{"compound": "Al5GaN6", "space_group": "P31m", "system": "(10-10) surface, 14.1 Å film", "method": "DFT (PBEsol)", "mean distance to the nearest neighbour [Å]": 1.866, "distance between the film's outermost nuclei [Å]": 12.62, "shortest distance between two atoms [Å]": 1.789}
{"compound": "Cd₃SeTe₂(010) surface", "space_group": "Imm2, No. 44", "system": "slab thickness = 6.7 Å", "method": "DFT (r2SCAN)", "mean distance to the nearest neighbour [Å]": 2.701, "distance between the film's outermost nuclei [Å]": 4.911, "shortest distance between two atoms [Å]": 2.637}
{"compound": "IrPd", "space_group": "P4/mmm", "system": "(110) surface, 7.8 Å film", "method": "DFT (PBE)", "mean distance to the nearest neighbour [Å]": 2.665, "distance between the film's outermost nuclei [Å]": 5.936, "shortest distance between two atoms [Å]": 2.615}
{"compound": "ordered Sb₂Se₁.₅Te₁.₅", "space_group": "C2/m, No. 12", "system": "atomically thin sheet, layer count 2", "method": "rev-vdW-DF2", "mean distance to the nearest neighbour [Å]": 2.909, "height between the outermost atoms [Å]": 17.20, "mean spacing of the layers [Å]": 9.906}
{"compound": "BiIn", "system": "(100) thin film, ~12 Å thick, outermost Bi replaced by P", "method": "DFT (PBEsol)", "mean distance to the nearest neighbour [Å]": 2.800, "height between the outermost atoms [Å]": 9.241, "distance from a replaced site to the nearest atom of the rest of the film [Å]": 2.603}
{"compound": "SnZrS₂Se₂", "space_group": "Pm, No. 6", "system": "atomically thin sheet, layer count 2", "method": "r²SCAN+D3(BJ)", "mean distance to the nearest neighbour [Å]": 2.595, "height between the outermost atoms [Å]": 9.313, "mean spacing of the layers [Å]": 6.118}
{"compound": "CoRuSi₂(001) surface", "space_group": "P2₁, No. 4", "system": "slab thickness = 13.7 Å", "method": "DFT (PBEsol)", "mean distance to the nearest neighbour [Å]": 2.326, "distance between the film's outermost nuclei [Å]": 12.14, "shortest distance between two atoms [Å]": 2.262}
{"compound": "PtSSe", "space_group": "P3m1, No. 156", "system": "atomically thin sheet, layer count 2", "method": "rev-vdW-DF2", "mean distance to the nearest neighbour [Å]": 2.455, "height between the outermost atoms [Å]": 7.616, "mean spacing of the layers [Å]": 5.052}
{"compound": "Mo₂W(010) surface", "space_group": "Fmmm, No. 69", "system": "slab thickness = 6.7 Å", "method": "DFT (PBE)", "mean distance to the nearest neighbour [Å]": 2.682, "distance between the film's outermost nuclei [Å]": 4.333, "shortest distance between two atoms [Å]": 2.681}
{"compound": "ordered Bi₂Se₀.₅Te₂.₅", "space_group": "P2/m, No. 10", "system": "atomically thin sheet, 1 layer thick", "method": "PBE+D3(BJ)", "mean distance to the nearest neighbour [Å]": 3.063, "height between the outermost atoms [Å]": 7.575, "lattice constant a [Å]": 4.301, "lattice constant b [Å]": 7.447}
{"compound": "ordered W₀.₅Mo₀.₅Ge₀.₅Si₁.₅(010) surface", "space_group": "Amm2, No. 38", "system": "slab thickness = 6.9 Å", "method": "DFT (PBEsol)", "mean distance to the nearest neighbour [Å]": 2.544, "distance between the film's outermost nuclei [Å]": 4.955, "shortest distance between two atoms [Å]": 2.477}
{"compound": "Zn3SSe2", "space_group": "Cmc21", "system": "(100) surface, 5.9 Å film", "method": "DFT (r2SCAN)", "mean distance to the nearest neighbour [Å]": 2.355, "distance between the film's outermost nuclei [Å]": 4.208, "shortest distance between two atoms [Å]": 2.328}
{"compound": "AlIn₂Sb₃(100) surface", "space_group": "I-4m2, No. 119", "system": "slab thickness = 9.1 Å", "method": "DFT (PBEsol)", "mean distance to the nearest neighbour [Å]": 2.744, "distance between the film's outermost nuclei [Å]": 7.452, "shortest distance between two atoms [Å]": 2.654}
{"compound": "SnSi₃CGe₃(010) surface", "space_group": "Cm, No. 8", "system": "slab thickness = 7.7 Å", "method": "DFT (PBEsol)", "mean distance to the nearest neighbour [Å]": 2.160, "distance between the film's outermost nuclei [Å]": 6.990, "shortest distance between two atoms [Å]": 1.790}
{"compound": "SnPbSTe(100) surface", "space_group": "Pmmn, No. 59", "system": "slab thickness = 4.4 Å", "method": "DFT (r2SCAN)", "mean distance to the nearest neighbour [Å]": 2.725, "distance between the film's outermost nuclei [Å]": 2.037, "shortest distance between two atoms [Å]": 2.614}
{"compound": "AlTlPAs(11-20) surface", "space_group": "P3m1, No. 156", "system": "slab thickness = 8.2 Å", "method": "DFT (r2SCAN)", "mean distance to the nearest neighbour [Å]": 2.439, "distance between the film's outermost nuclei [Å]": 7.186, "shortest distance between two atoms [Å]": 2.323}
{"compound": "Si₂CGe(11-20) surface", "space_group": "R3m, No. 160", "system": "slab thickness = 8.4 Å", "method": "DFT (PBEsol)", "remark": "doubtful: the cells may differ in a second way, such as a distortion that only some of them made, so their differences needn't come from the stated change", "mean distance to the nearest neighbour [Å]": 2.009}
{"compound": "L12 MnPt3", "space_group": "Pm-3m", "system": "(111) surface, 11.3 Å film", "method": "DFT (PBE)", "mean distance to the nearest neighbour [Å]": 2.745, "distance between the film's outermost nuclei [Å]": 9.102, "shortest distance between two atoms [Å]": 2.721}
{"compound": "IrTiO₄(010) surface", "space_group": "Cmmm, No. 65", "system": "slab thickness = 9.7 Å", "method": "DFT (PBEsol)", "mean distance to the nearest neighbour [Å]": 1.925, "distance between the film's outermost nuclei [Å]": 8.927, "shortest distance between two atoms [Å]": 1.813}
{"compound": "rocksalt NaF(001) surface", "system": "slab thickness = 11.6 Å", "method": "DFT (PBEsol)", "mean distance to the nearest neighbour [Å]": 2.311, "distance between the film's outermost nuclei [Å]": 9.280, "shortest distance between two atoms [Å]": 2.303}
{"compound": "WGeSn(100) surface", "space_group": "C2/m, No. 12", "system": "slab thickness = 4.3 Å", "method": "DFT (PBEsol)", "mean distance to the nearest neighbour [Å]": 2.733, "distance between the film's outermost nuclei [Å]": 2.976, "shortest distance between two atoms [Å]": 2.584}
{"compound": "rhombohedral Bi₂Se₃", "space_group": "R-3m, No. 166", "system": "atomically thin sheet, layer count 2", "method": "r²SCAN+D3(BJ)", "mean distance to the nearest neighbour [Å]": 2.895, "height between the outermost atoms [Å]": 16.80, "mean spacing of the layers [Å]": 9.811}
{"compound": "B33 ZrNi", "space_group": "Cmcm", "system": "(010) surface, 9.9 Å film", "method": "DFT (PBEsol)", "mean distance to the nearest neighbour [Å]": 2.603, "distance between the film's outermost nuclei [Å]": 7.534, "shortest distance between two atoms [Å]": 2.562}
{"compound": "BiSbTe₂Se", "space_group": "R3m, No. 160", "system": "atomically thin sheet, layer count 2", "method": "PBE+D3(BJ)", "mean distance to the nearest neighbour [Å]": 2.979, "height between the outermost atoms [Å]": 17.22, "mean spacing of the layers [Å]": 9.882}